Calculated properties

a WZ AlAs(10-10) slab (film 10.4 angstroms in thickness) was studied in r²SCAN, where its E_vac − E_VBM equals 5.60 eV. In the lab, AlAs (F-43m) shows an ionisation energy of 6 eV.
an AgNaH2F4(010) slab [C2/m] (film 3.5 angstroms in thickness) was studied in PBEsol, where its E_vac − E_VBM equals 6.17 eV.
Within HSEsol, a sheet of WMoO4 [Cm] (1 layer) is found to have an E_vac − E_VBM of 7.29 eV.
Within PBEsol, the (110) surface of rock-salt SrS [Fm-3m] (16.9 Å film) is found to have an E_vac − E_VBM of 4.14 eV.
Within PBEsol, a CsCl-type CsI(110) slab (film 12.7 angstroms in thickness) is found to have an E_vac − E_VBM of 4.97 eV. Experiment gives CsI (Pm-3m) an ionisation energy of 6.45 eV (photoelectric threshold).
Within r²SCAN, a ZnSiPAs(010) slab [Cc] (film 7.7 angstroms in thickness) is found to have an E_vac − E_VBM of 5.54 eV.
Within PBE, an ordered Ga0.5In0.5As0.5Sb0.5(11-20) slab [R3m] (film 4.3 angstroms in thickness) is found to have an E_vac − E_VBM of 4.86 eV.
Within LDA, a LiNbO3-type MgSiO3(11-20) slab (film 4.9 angstroms in thickness) is found to have an E_vac − E_VBM of 6.64 eV.